Computed values

1. monoclinic La5Sr4C18 in C2/m, No. 12: r²SCAN, from the optical spectrum plasma energy of the free electrons 3.36 eV
2. beta-NaFeO2-type zinc germanium nitride, temperature: 300: Boltzmann equation in r²SCAN mean lattice thermal conductivity in r2SCAN at 300 K 65.2 W/(m K), lattice thermal conductivity in its worst direction at 300 K by the Boltzmann equation in r2SCAN 62.58 W/(m K), ratio of the best direction's lattice thermal conductivity to the worst's at 300 K by the Boltzmann equation in r2SCAN 1.10, mean width of the phonons, as a share of their frequency, at 300 K by the Boltzmann equation in r2SCAN 0.70 %, share of the lattice thermal conductivity that is tunnelling between modes at 300 K by the Boltzmann equation in r2SCAN 0.00 %
3. orthorhombic Ta16B15 in Imm2, No. 44: r2SCAN (remark: the magnetic order is undecided) net magnetic moment 0.02 μB/atom
4. beta-zirconium molybdate, temperature: 300: Boltzmann equation in the hybrid HSE06+D3 mean lattice thermal conductivity at 300 K by the Boltzmann equation in HSE06 6.51 W/(m K), lattice thermal conductivity in its worst direction at 300 K by the Boltzmann equation in HSE06 2.19 W/(m K), ratio of the best direction's lattice thermal conductivity to the worst's at 300 K by the Boltzmann equation in HSE06 4.40, mean width of the phonons, as a share of their frequency, at 300 K by the Boltzmann equation in HSE06 1.80 %, share of the lattice thermal conductivity that is tunnelling between modes at 300 K by the Boltzmann equation in HSE06 6.00 %
5. TaMo3 in P4/nmm, (110) surface: r2SCAN work function 4.56 eV
6. zinc silicate-III: r2SCAN lattice thermal conductivity along a at 300 K by the Boltzmann equation in r2SCAN 8.90 W/(m K), lattice thermal conductivity along b at 300 K by the Boltzmann equation in r2SCAN 12.67 W/(m K), lattice thermal conductivity along c at 300 K by the Boltzmann equation in r2SCAN 12.71 W/(m K), free path beyond which half of the heat is carried at 300 K by the Boltzmann equation in r2SCAN 113.8 nm, mean lattice thermal conductivity with one isotope of each element at 300 K by the Boltzmann equation in r2SCAN 11.76 W/(m K), share of the heat-carrying phonons' scattering that is by four-phonon collisions at 300 K by the Boltzmann equation in r2SCAN 8.6 %
7. rhombohedral CoFe3Ge4 in R3, No. 146: r2SCAN bulk modulus 133 GPa
8. (ClF2)(PF6) in P-1, (10-1) surface: r²SCAN+rVV10 (remark: may be polar) surface energy 0.34 J/m2
9. tetragonal Ti18Sc17N36 in I-4m2, No. 119: PBEsol shear modulus 185 GPa, Young's modulus 446 GPa
10. SrCu2SnGeTe4 in Cm, (10-1) surface: r²SCAN+rVV10 (remark: may be polar) surface energy 0.39 J/m2
11. tetragonal Fe4PbSr4Ba2O10Br6 in P-4m2, No. 115: r²SCAN+U calculated band gap with spin-orbit coupling 1.63 eV
12. orthorhombic YGeSbTe4 in Pnma, No. 62: HSE06 calculated band gap 0.70 eV
13. tetragonal ZnNaP in P4/nmm, No. 129: HSE06 with spin-orbit coupling where it matters, averaged at 300 K mean hole mass in HSE06 0.48 mₑ
14. rhombohedral GaSi4C4N in R3m, No. 160: r2SCAN net magnetic moment 0.00 μB/atom
15. rhombohedral SnPb2In8 in R-3m, No. 166: r2SCAN volume 27.5 Å³/atom
16. trigonal CaLi2O2 in P-3m1, No. 164: r2SCAN electronic permittivity by r2SCAN 3.13